DFT results

InSbSSe2 (P3m1), -0.5% uniaxial strain along [11-20] by HSE06+D3(BJ) => calculated lowest direct bandgap 0.903 eV, hole conductivity effective mass (directional harmonic mean) 0.512 m_0, median optical transition energy 3.699 eV
ordered Sn0.25Ge0.25Si0.5N (I-4) by PET-OMat-S (machine-learned potential) => E_f -0.27 eV per atom